With r²SCAN-D4//ωB97X-D3(BJ), we obtain for the EI fragmentation Se(CF3)2 + e⁻ → [CF3]⁺ + Se(CF3) + 2e⁻ (gas phase) (remark: not checked against measurements) a thermochemical threshold energy at 0 K of 11.69 eV.
Calculations on the gas-phase dissociative electron attachment e⁻ + Al(allyl)Me2 → AlMe2⁻ + allyl with CCSD(T)//ωB97X-D3(BJ) (remark: not checked against measurements) yield a thermochemical threshold energy at 0 K of 1.97 eV.
With CCSD(T)//ωB97X-D3(BJ), we obtain for the dissociative attachment process e + RuH2 → H + RuH⁻ in the gas phase (remark: not checked against measurements) a thermochemical threshold energy at 0 K of 1.88 eV.
With PBE0-D3(BJ)//ωB97X-D3(BJ), we obtain for the gas-phase dissociative electron attachment e⁻ + ZnEt(NH2) → Zn(NH2)⁻ + C2H5 (remark: not checked against measurements) a thermochemical threshold energy at 0 K of 1.71 eV.
Calculations on the gas-phase dissociative ionization e⁻ + allyl → CH2=C=CH2 + H⁺ + 2 e⁻ (parent molecule: allyl radical) with CCSD(T)//ωB97X-D3(BJ) (remark: not checked against measurements) yield a thermochemical threshold energy at 0 K of 16.00 eV.
Calculations on the capture of a free electron by vapor-phase SiF2(SH) with dissociation to SiF2⁻ + SH with CCSD(T)//ωB97X-D3(BJ) (remark: not checked against measurements) yield a thermochemical threshold energy at 0 K of 1.47 eV.
Calculations on the gas-phase ion-pair formation e⁻ + Ir(C2H4) → Ir⁻ + C2H4⁺ + e⁻ with r²SCAN-D4//ωB97X-D3(BJ) (remark: not checked against measurements) yield a thermochemical threshold energy at 0 K of 10.79 eV.
With ωB97M-V//ωB97X-D3(BJ), we obtain for the Cl⁻ + GeI3⁺ ion-pair channel of gas-phase GeClI3 under electron impact (remark: not checked against measurements) a thermochemical threshold energy at 0 K of 7.57 eV.
With ωB97M-V//ωB97X-D3(BJ), we obtain for the gas-phase dissociative ionization e⁻ + CF3CH=CHCF3 → CF3CHCH + CF3⁺ + 2 e⁻ (parent molecule: (E)-1,1,1,4,4,4-hexafluoro-2-butene) a thermochemical threshold energy at 0 K of 13.63 eV.
Calculations on the gas-phase ion-pair formation e⁻ + Hacac → CH3C(O)CHC(CH2)OH⁺ (rearranged) + H⁻ + e⁻ (parent molecule: acetylacetone (enol)) with r²SCAN-D4//ωB97X-D3(BJ) (remark: not checked against measurements) yield a thermochemical threshold energy at 0 K of 11.55 eV.
Calculations on the gas-phase dissociative electron attachment e⁻ + SiCl2(OiPr) → SiCl2⁻ + OiPr with PBE0-D3(BJ)//ωB97X-D3(BJ) (remark: not checked against measurements) yield a thermochemical threshold energy at 0 K of 1.81 eV.
With B2GP-PLYP-D3(BJ)//ωB97X-D3(BJ), we obtain for PdO⁺ formation from gas-phase PdOF (e⁻ + PdOF → PdO⁺ + F + 2e⁻) (remark: not checked against measurements) a thermochemical threshold energy at 0 K of 12.87 eV.